First-principles data

[GGA-PBEsol] (101)-oriented tetragonal B2 C2 Y1 surface (#140), thickness t = 6.4 Å: near-Fermi-level density of states (DOS, window half-width ≈ 0.2 eV) = 0.311 states/eV per atom
[HSE] (100)-oriented layered perovskite Sr2VO4 surface, thickness t = 5.7 Å: near-Fermi-level density of states (DOS, window half-width ≈ 0.2 eV) = 0.056 states/eV per atom, spin polarization ratio near the Fermi energy = 100 %, highest spin moment of any atom = 1.261 μ_B
[GGA-PBEsol] Ga1 Ni2 Zr1, (110) film, roughly 8 angstroms thick: near-Fermi-level density of states (DOS, window half-width ≈ 0.2 eV) = 0.611 states/eV per atom
[GGA-PBEsol] Ti3CN2 (P4/nmm), (001) surface, 12.7 Å film: near-Fermi-level density of states (DOS, window half-width ≈ 0.2 eV) = 0.337 states/eV per atom
[GGA-PBEsol] Ca3Ni2Ga3 (C2/m), (010) surface, 10.2 Å film (remark: doubtful): near-Fermi-level density of states (DOS, window half-width ≈ 0.2 eV) = 0.526 states/eV per atom
[LDA] monoclinic Al1 Cu1 (#11): near-Fermi-level density of states (DOS, window half-width ≈ 0.2 eV) = 0.254 states/eV per atom, mean carrier speed at the Fermi energy = 10.06 10⁵ m/s
[HSE] (100)-oriented tetragonal P2 Rh1 Ru1 Sr1 surface (#119), thickness t = 3.9 Å (remark: doubtful): near-Fermi-level density of states (DOS, window half-width ≈ 0.2 eV) = 0.454 states/eV per atom
[GGA-PBEsol] (110)-oriented orthorhombic Al1 Ce2 Ru2 surface (#64), thickness t = 10.1 Å (remark: doubtful: the cells may differ in a second way, such as a distortion that only some of them made, so their differences needn't come from the stated change): near-Fermi-level density of states (DOS, window half-width ≈ 0.2 eV) = 1.522 states/eV per atom
[r²SCAN] (100)-oriented orthorhombic Ga1 In2 Se1 Te2 surface (#44), thickness t = 4.2 Å (remark: doubtful): near-Fermi-level density of states (DOS, window half-width ≈ 0.2 eV) = 0.430 states/eV per atom
[HSE12s+SOC] (110)-oriented orthorhombic C2 W1 Y1 surface (#62), thickness t = 4.3 Å: near-Fermi-level density of states (DOS, window half-width ≈ 0.2 eV) = 0.226 states/eV per atom
[N12-SX] BaSr (I41/amd): near-Fermi-level density of states (DOS, window half-width ≈ 0.2 eV) = 0.909 states/eV per atom
[LDA+SOC] rhombohedral Se2 Ta1 (#166), sheet, 4 monolayers: near-Fermi-level density of states (DOS, window half-width ≈ 0.2 eV) = 0.592 states/eV per atom
[r²SCAN] tetragonal Ir3 Mg1 Zr2 (#123): near-Fermi-level density of states (DOS, window half-width ≈ 0.2 eV) = 0.476 states/eV per atom
[HSE] (010)-oriented monoclinic Ba2 In1 Pt2 surface (#15), thickness t = 9.3 Å: near-Fermi-level density of states (DOS, window half-width ≈ 0.2 eV) = 0.425 states/eV per atom
[r²SCAN] (110)-oriented B1 NpSe surface, thickness t = 6.0 Å: near-Fermi-level density of states (DOS, window half-width ≈ 0.2 eV) = 0.883 states/eV per atom, spin polarization ratio near the Fermi energy = 61.92 %, highest spin moment of any atom = 4.141 μ_B
[GGA-PBEsol] Ag5 Sc6 Sn1, (001) film, ~7 Å thick ({110} of the parent cubic lattice): near-Fermi-level density of states (DOS, window half-width ≈ 0.2 eV) = 1.127 states/eV per atom